First-principles data

We ran r2SCAN ΔSCF on r2SCAN+rVV10 geometries on a surface Hf atom (bonded to 5 O, and to F and Xe of the adsorbate; 1.0 Å below the adsorbate-free surface's top heavy atom) beside reacted XeF2 (split into Xe (on Hf) and 2 × F (on Hf)) on clean (001) face of HfO2 in the monoclinic phase (coverage 0.95 per nm²) (remark: its lab check passed, but had no case like this; the surface is metastable, as it has a lower form; its calibration, in a metal, may not carry over; other products may be lower; less sure for a transition metal in a compound) and found that its Hf 4f7/2 binding energy (referenced to the vacuum level of the adsorbate-free surface, calibrated to one measured line) is 22.36 eV. We ran rev-vdW-DF2 on MoBr4 on the (110) surface of molybdenum precovered with 3.6 C2H5 species per nm² (1.12 nm² cell) (remark: an adsorbed state may be short-lived) and found that its q_Bader(ads) is -1.43 e, its adsorption-induced work function change is 1.15 eV and its highest-frequency harmonic mode of the adsorbate is 234 1/cm. When C2H5 adsorbed on the MeCp-precovered Ir(111) surface (1.9 MeCp/nm²) (1.61 nm² cell) is calculated with RPBE//rev-vdW-DF2 (remark: the same calculation in rev-vdW-DF2 missed its lab check on clean surfaces; the clean surface's cell may differ in width), the change in E_ads with respect to the pristine surface (positive = less strongly bound) is 0.19 eV. We ran LDA on r2SCAN+rVV10 geometries on a free-standing (211) slab of antipolar orthorhombic (Pbca) ZrO2 with 5 cation layers (indexed on a 10.1 × 5.3 × 5.1 Å cell, at -3% biaxial strain, bare) (remark: not checked against measurements) and found that its specific surface energy (mean of both faces, relative to the equally strained crystal) is 1.28 J/m2, its energy relative to the unstrained bulk monoclinic (P21/c) phase is 399.9 meV per cation, its energy of the equally strained parent crystal relative to the unstrained bulk monoclinic (P21/c) phase is 57.0 meV per cation and its absolute value of the vacuum-level discontinuity across the film is 0.00 eV. We ran r2SCAN+rVV10 on the band of the N-C stretch of CH3 bonded to N (mixed with the N-C stretch of CH2 bonded to C and N; one mode per cell) at the reacting site before the step O-H* + (O)2Hf(NEtMe)2* → (O)3Hf(NEtMe)* + HNEtMe (earlier: Hf(NEtMe)4 binds at O-H and loses NEtMe as HNEtMe, then the grafted group loses NEtMe as HNEtMe to another O-H) on a-SiO2 surface at a coverage of 4.1 OH/nm² (1.5 nm² cell) (remark: not checked against measurements; one small patch, and a learned potential made the glass) and found that its IR band intensity per simulation cell (electric field along the surface normal) is 8.0 km/mol. We ran r²SCAN on an N vacancy near the interface of SiO2 on GaN(1-100) (6.2 Å into the GaN from interface 1, total charge +2, reaction: H in the N vacancy → the vacancy + H on a nearby anion) (remark: one path at one site in one model; a higher saddle may be missing; only H's modes are counted; not checked against measurements) and found that its change in forward barrier height due to zero-point energy, for hydrogen is 0.006 eV, its zero-point vibrational energy (ZPVE) correction to the forward barrier height, deuterium case is 0.004 eV, its ZPE correction to the reverse activation energy (H) is -0.146 eV, its zero-point shift of the backward barrier, ²H is -0.104 eV, its ΔE_ZPE (reaction, H) is 0.152 eV and its difference in zero-point energy between products and reactants, with deuterium is 0.108 eV. When Ti on Hf's site in 1T-HfS2 (P-3m1) is calculated with DD-RSH-CAM, the nearest-neighbour Ti–S distance, charge state 0 is 2.43 Å, the Ti off-site displacement, q = 0 is 0.00 Å, the nearest-neighbour Ti–S distance, charge state -1 is 2.49 Å and the Ti off-site displacement, q = -1 is 0.00 Å. We ran r2SCAN+rVV10 on one H2 molecule on free-standing graphene with a divacancy whose 4 rim atoms each carry one H (dissociated and chemisorbed) (remark: one such state, which may not be the lowest) and found that its vertical distance from the center of mass (COM) to the sheet's midplane is 0.04 Å, its in-plane c.m. offset from the middle of the defect is 0.73 Å, its Bader charge of the molecule's atoms together is 0.02 e, its shortest H(molecule)–C(sheet) distance is 1.08 Å, its H-H distance between the molecule's formerly bonded atoms is 2.852 Å and its maximum atomic displacement in the sheet is 1.79 Å. When the reaction Ru(acac)2(CO)2* → Ru(acac)2(CO)* + CO* on Ru(0001) precovered with 13.2 Al per nm² (1.59 nm² cell, acac: acetylacetonate) is calculated with harmonic transition-state theory on optB88-vdW//rev-vdW-DF2 (remark: the same calculation in rev-vdW-DF2 missed its lab check on clean surfaces' barriers; the surface itself rearranges; the barrier may be far too high, as the path may not begin at the reactant's lowest pose; the search may have missed a lower arrangement of the layer; may be too fast, as any rise to the separated fragments isn't counted), the log10(kf/s⁻¹) at 200 °C is -2.5, the log10(kf/s⁻¹) at 300 °C is 0.3 and the log10(kf/s⁻¹) at 400 °C is 2.2. When B on Si's site with added H near the interface of nitrided SiO2 on 4H-SiC(11-20) (1.9 Å into the 4H-SiC from interface 1) is calculated with r²SCAN (remark: one site in one model; one charge is only metastable; its depth differs with its charge; the same calculation in HSE06 missed its lab check), the (0/-2) charge transition level above the VBM of 4H-SiC is 3.19 eV and the (-1/-2) charge transition level above the VBM of 4H-SiC is 3.23 eV. When the S–B complex (S(N)–B(Al)) in wurtzite aluminium nitride (charge 0, spin 1/2, about Cs symmetry, nucleus: Al with 4 N at 1.90 to 1.93 Å, 3.12 Å from the atom with the most spin, mean of 2 alike) is calculated with HSE06 (remark: this charge is never the stable one; the sign means little, as η is near 1), the ²⁷Al nuclear quadrupole coupling constant (NQCC) is -1.51 MHz and the quadrupolar asymmetry parameter ηQ is 0.98. We ran HSE06 on the Sc–C complex (Sc(Hf)–C(O)) in hafnium zirconate (#7) (polar orthorhombic phase, Hf and Zr in alternate (001) planes, charge 0, spin 1/2, on the O site with 2 Hf and 1 Zr at a mean 2.11 Å, about C1 symmetry, nucleus: O with 1 C at 1.39 Å, 1 Sc at 2.05 Å and 1 Zr at 2.12 Å, 1.39 Å from the atom with the most spin) (remark: this charge is never the stable one) and found that its ¹⁷O isotropic hyperfine coupling constant is -16.9 MHz, its anisotropic ¹⁷O hyperfine coupling constant b (A∥ = a + 2b) is -25.6 MHz, its ¹⁷O quadrupolar coupling constant CQ is -6.89 MHz, its quadrupolar asymmetry parameter ηQ is 0.16, its integrated spin magnetization in the atom's Voronoi volume is 0.148 electrons and its local s-channel spin population (PAW-sphere projection) is 0.003 electrons. We ran DD-PBE0 on HSE06 geometries on the F–Ti complex (F(i)–Ti(Si)) in 4H-carborundum (#186) (4H polytype, charge 0, spin 1/2, on the quasi-cubic site of Si, about Cs symmetry, nucleus: Ti with 1 F at 1.87 Å, 4 C at 1.99 to 2.20 Å and 3 Si at 2.53 to 2.58 Å, part of the defect and with the most spin) (remark: transition-metal guests' couplings missed their lab check; this charge is never the stable one; much of the isotropic part may be the PAW potential's error; the orbital term is left out, and may be large) and found that its A_iso(⁴⁷Ti) is 24.8 MHz. When the reaction I* + H* → HI(g) (recombinative desorption) at two neighbouring top atoms (Si-I and Ge-H) on H/Si(111) surface, H-covered everywhere but the reaction site (1.15 nm² cell) is calculated with HSE06-D3(BJ)//r2SCAN+rVV10 (remark: not checked against measurements), the ΔE_rxn (separated products) is 3.18 eV. When a Ga atom (with a share of the trapped electrons; neighbours O at 1.90, 1.96, 2.02 and 2.07 Å; nearest metal In at 2.71 Å; 4.5 Å from the defect) at interstitial H (charge -1; as a hydroxyl; nearest metals Ga at 2.3 Å, Ga at 2.4 Å, In at 2.6 Å, In at 2.8 Å and Ga at 3.0 Å) in amorphous In-Ga oxide (In:Ga = 2:1) is calculated with r²SCAN (remark: not checked against measurements; a learned potential made the glass; it may ionize in a larger cell; metals trap two of the electrons, and in HSE06 such forms are almost never as stable as charge +1; includes a lasting rearrangement of the glass; without the cell's charged background, about 0.2 eV higher per unit of positive charge; with the core hole its sign may differ), the initial-state Ga 1s core-level binding energy shift relative to the Ga average in the defect-free film is 0.10 eV and the Ga 1s binding energy shift in the initial-state approximation, relative to the same atom without the defect is 0.31 eV. We ran harmonic transition-state theory on optB88-vdW//rev-vdW-DF2 on the reaction Ru(C6H6)(chd)* → Ru(C6H6)* + chd* on Al-terminated RuAl(100) precovered with 6.2 CH3 per nm² (1.61 nm² cell, chd: 1,3-cyclohexadiene) (remark: the same calculation in rev-vdW-DF2 missed its lab check on clean surfaces' barriers; the path may rise further; only an estimate, as no saddle converged; may be too fast, as any rise to the separated fragments isn't counted; further bonds break past the saddle) and found that its log10(kf/s⁻¹) at 200 °C is -36.2, its log10(kf/s⁻¹) at 300 °C is -27.8, its log10(kf/s⁻¹) at 400 °C is -21.9 and its log10(reaction probability per collision from the gas) at 300 °C, site blocking by the layer ignored is -37.2. We ran collision-limit rate theory on ωB97M-V//ωB97X-D3(BJ) on the gas-phase protolysis HfH3(CH3O) + H2 → HfH4 + CH3OH (remark: this method missed its lab check on rates; no saddle was found, and the real rate may be far lower) and found that its log10 rate constant (upper bound, cm3 molecule-1 s-1, 100 °C, high-P limit) is -38.3, its log10 rate constant (upper bound, cm3 molecule-1 s-1, 200 °C, high-P limit) is -31.9, its log10 rate constant (upper bound, cm3 molecule-1 s-1, 300 °C, high-P limit) is -27.8 and its log10 rate constant (upper bound, cm3 molecule-1 s-1, 400 °C, high-P limit) is -24.8. We ran r2SCAN+rVV10 on a wurtzite-phase Al0.67Sc0.33N(0001) layer between two palladium (001) contacts held at the same potential (8 cation planes thick, ordered alloy with zigzag chains of the rarer cation, fcc Pd strained to fit the film, abrupt single-domain model, planes counted from the interface that the polarization points away from) (remark: not checked against measurements; the electrode is strained by up to 6.7%; an electrode reconstructed) and found that its Bader charge averaged over the cations in cation plane 7 is 2.23 e and its Bader charge averaged over the cations in cation plane 8 is 2.16 e. When an N atom (in C9H17N2Zr; bonded to 2 C and Zr, and to Zn of the surface; one of 2 alike) of the adsorbed product of the step ZrCp(NMe2)3 → Zr(C5H5)(NMe2)2* + NMe2* on pristine wurtzite ZnO(10-10) (coverage 0.75 per nm²) is calculated with r2SCAN ΔSCF on r2SCAN+rVV10 geometries (remark: not checked against measurements; the product may have lower forms), the N 1s core-level shift (CLS) vs. gas-phase CpZr(NMe2)3 N bonded to 2 C and Zr, mean of 3 alike atoms is 0.84 eV, the initial-state part of the N 1s shift (relative to N bonded to 2 C and Zr in gaseous ZrCp(NMe2)3, a mean over 3 such atoms) is 1.92 eV and the final-state (screening) part of the N 1s shift (relative to N bonded to 2 C and Zr in gaseous ZrCp(NMe2)3, a mean over 3 such atoms) is -1.08 eV. When one N2 molecule in glassy GeSe (at one cell's lowest site, centred 3.34 Å from the nearest atom of the undisturbed glass, closest contact N to Ge 3.35 Å) is calculated with rev-vdW-DF2 on r2SCAN+rVV10 geometries (remark: not checked against measurements; a learned potential made the glass), the gas insertion energy E_ins (w.r.t. the free gas, negative for binding) is -0.21 eV. We ran LDA on a bilayer of H-WSeTe (Se-W-Te from the bottom) on H-WSeTe (Te-W-Se from the bottom) sliding from AbA BcB to AbA CaC stacking (sites lettered from the bottom, anions in capitals) (remark: not checked against measurements) and found that its 2D elastic tensor component C11 of one layer is 117.4 N/m and its 2D elastic tensor component C12 of one layer is 18.4 N/m. When HfO2:(Al,P) in the polar Pca2₁ phase, on 3.12% and 3.12% of cation sites respectively (stress-free, one quasi-random Hf30AlPO64 cell, uniform polarization reversal through the tetragonal structure) is calculated with r2SCAN+rVV10 (remark: a more distorted form of the stress-free polar phase is lower; the tetragonal structure is distorted), the average anion displacement relative to the cations is 0.479 Å and the effective charge of an anion over its travel is -1.93 e. We ran r²SCAN on an ordered alloy with Ir on 1 of 16 W sites in W (Im-3m) (neutral W15Ir cell of symmetry Pm-3m, in tension along [100], other stresses relaxed) and found that its interatomic distance for the most elongated W–W neighbor pair under 12.5% tensile strain is 3.622 Å and its interatomic distance for the most elongated W–W neighbor pair under 15% tensile strain is 3.684 Å. We ran r²SCAN on the Be–Mn complex (Be(i)–Mn(Ga)) in alpha-gallium(III) nitride (charge +2, Cs symmetry, local vibrational mode: the 4th highest of 7, mostly of atoms other than the defect's Be, in a phonon gap) (remark: its lab check passed, but had no case like this) and found that its wave number within the harmonic approximation is 497 1/cm. We ran ωB97X-D3(BJ) on the gas-phase protolysis GeHI3 + HI → GeI4 + H2 and found that its S(products) − S(reactants) at 298 K and 1 bar is -44.3 J/(mol K) and its zero-point energy difference (products minus reactants) is -7.0 kJ mol⁻¹. When the Si(SiH3)(OH)2-H + CH3COOOH + HF reaction in water oxidizing the Si-H bond (silicon cluster model) (3 further explicit waters, etchant at 1 mol/L, its parts already together, multistep oxidation) is calculated with ωB97M-V/SMD//B3LYP-D4 (remark: this method missed its lab check), the E_elec(RC) rel. to isolated reactants is -47.0 kJ mol⁻¹, the electronic energy of TS1 (Si–O bond formation and 3 H transfers) relative to the separated reactants is 1.1 kJ mol⁻¹, the electronic energy of INT (adduct) relative to infinitely separated reactants is -12.5 kJ mol⁻¹, the electronic energy of the second transition state relative to the separated reactants (H-O forms, Si-H breaks, O-O breaks and 4 H transfers) is 40.9 kJ/mol and the electronic energy ΔE of the product complex referenced to the free reactants is -529.4 kJ mol⁻¹. When the reaction HfNI* + H* → HfN* + HI* on Hf/N-terminated HfN(100) is calculated with optB88-vdW//rev-vdW-DF2 (remark: the same calculation in rev-vdW-DF2 missed its lab check; freeing the products takes more than this barrier; the path's real top is probably higher; only an estimate, as no saddle converged; a reactant or product has no intact minimum), the energy barrier measured from the isolated adsorbed reactants is 2.72 eV. When an O atom (neighbours Ga at 1.93 Å (which has 4 O), In at 2.11 Å (5 O), In at 2.20 Å (5 O)) in amorphous InGaZnO4 (cooled at 3 K/ps) (defect-free, quenched sample 6, 1 eV broadening, energy scale calibrated to ZnO's measured peak) is calculated with r2SCAN with a full core hole (remark: such values missed their lab check; a learned potential made the glass), the O K-edge XAS peak position (5th of 5 peaks) is 546.4 eV. We ran HSE06 on an O vacancy near the interface of orthorhombic HfO2(100) on amorphous Al2O3 (5.9 Å into the orthorhombic HfO2 from interface 1, at a site bonded to 3 Hf) (remark: one site in one model; this method missed its lab check) and found that its isotropic part of the 177Hf hyperfine tensor at the atom with the largest spin, charge state -1 is -21.9 MHz. We ran PBE0-D3(BJ) on the gas-phase reaction IrCl3 → IrCl2 + Cl (remark: not checked against measurements; spin-orbit coupling is treated only roughly) and found that its ΔHr(T = 298 K) is 249.5 kJ mol⁻¹. We ran r2SCAN+rVV10//rev-vdW-DF2 on Co(CO) adsorbed on the CO-precovered (6.6 nm⁻²), Al/Co-terminated CoAl(110) surface (0.91 nm² cell) (remark: the same calculation in rev-vdW-DF2 missed its lab check on clean surfaces; the energy of spin polarization is rev-vdW-DF2's; the slab's lower magnetic state isn't used) and found that its change in E_ads with respect to the pristine surface (positive = less strongly bound) is 0.55 eV. We ran RPBE//rev-vdW-DF2 on CH2CHCH2 adsorbed on Si-terminated IrSi(011) (b < a < c) precovered with 15.3 Si nm⁻² (1.57 nm² cell) (remark: the same calculation in rev-vdW-DF2 missed its lab check on clean surfaces; the surface itself rearranges; an adsorbed state may be short-lived; the layer is metastable) and found that its formation energy w.r.t. CH4(g) + H2(g) is 2.83 eV and its change in E_ads with respect to the pristine surface (positive = less strongly bound) is -0.09 eV.